Simulation summary

MgZnAl (P-62m, #189), Cd-for-Mg substitution (Cd_Mg), dopant: Cd, 16.7%; DFT-r2SCAN; density of states within about 0.4 eV of the Fermi level: 0.312 states/eV per atom
Li2MgIr (P-43m, #215); DFT-PBEsol; density of states within about 0.4 eV of the Fermi level: 0.332 states/eV per atom